interstitially incorporated Sb in amorphous Ru80P20 (atom relaxed after insertion at the largest voids, unweighted mean over sites) was studied in r2SCAN (remark: not checked against measurements; a learned potential made the glass), where its solution energy (against bulk Sb) equals 0.99 eV.

Sn replacing B in hexagonal titanium diboride (TiB2) [P6/mmm] (Δμ_i ≤ 0 and vacancy E_f ≥ 0 as the only bounds on the rich limits, no limits from other compounds) was studied in r2SCAN (remark: not checked against measurements; may not be converged with the cell's size), where its solution energy (Ti-rich, Sn from bulk Sn) equals 7.30 eV and its solution energy (B-rich, Sn from bulk Sn) equals 8.98 eV.

Within r2SCAN, an extra Ga atom in amorphous Ta39Al14N47 (relaxed from the largest voids, mean over sites) (remark: not checked against measurements; a learned potential made the glass) is found to have a solution energy (against bulk Ga) of 1.80 eV.

Within RPBE on rescaled r²SCAN geometries, C bound to the V vacancy in hexagonal vanadium disilicide (VSi2) [P6222] (C adjacent to 4 Si and 1 V, E_f(vacancy) included, reference states: C(diamond) for the solute, pure V for the removed atom) (remark: not checked against measurements) is found to have a solution energy (without zero-point energy) of 4.91 eV.

F in an interstitial position in hexagonal niobium nitride (NbN) [P-6m2] (most stable position, F coordination: 3 Nb + 6 N, F source: F2(g)) was studied in r²SCAN+rVV10 on rescaled r²SCAN geometries (remark: not checked against measurements), where its solution energy (without zero-point energy) equals 0.34 eV and its solution energy (with zero-point energy from r2SCAN) equals 0.42 eV.

Pt on Mo's site in MoC [P-6m2] was studied in PBEsol on r²SCAN geometries (remark: not checked against measurements), where its solution energy (against bulk Pt and bulk Mo) equals 2.73 eV.

Within optB86b-vdW on r²SCAN geometries, La replacing Al in cubic nickel monoaluminide (NiAl) [Pm-3m] (remark: not checked against measurements) is found to have a solution energy (against bulk La and bulk Al) of 3.60 eV.

interstitially incorporated Mo in amorphous ZrO2 (q = +3 e, Fermi level in mid-gap, arithmetic mean over the global-minimum sites of the cells) was studied in HSE06 on r²SCAN geometries (remark: not checked against measurements; a learned potential made the glass), where its solution energy (against a free Mo atom) equals -6.35 eV.

Within r²SCAN on r²SCAN+rVV10 geometries, one CO2 molecule in amorphous-phase TiSi2O6 (most stable site in a single supercell, center 2.62 Å from the nearest unperturbed host atom, shortest guest–host distance d(O–Ti) = 2.28 Å) (remark: not checked against measurements; a learned potential made the glass; bonds of the glass change; for the intact gas, which may also react with the glass; counted from a lower form of the glass) is found to have a solution energy (from the free gas, negative if bound) of 0.01 eV.

Within PBEsol on r²SCAN geometries, Re in an interstitial position in tetragonal tungsten disilicide (WSi2) [I4/mmm] (remark: not checked against measurements; may not be converged with the cell's size) is found to have a solution energy (against bulk Re) of 8.19 eV.

One NH3 molecule in amorphous-phase GeSe2 (most stable site in a single supercell, center 2.79 Å from the nearest unperturbed host atom, shortest guest–host distance d(N–Ge) = 1.99 Å) was studied in rev-vdW-DF2 on r²SCAN+rVV10 geometries (remark: not checked against measurements; a learned potential made the glass; bonds of the glass change), where its solution energy (from the free gas, negative if bound) equals -0.89 eV.

K replacing Si in cubic cobalt disilicide (CoSi2) [Fm-3m] was studied in r2SCAN (remark: not checked against measurements), where its solution energy (against bulk K and bulk Si) equals 6.24 eV.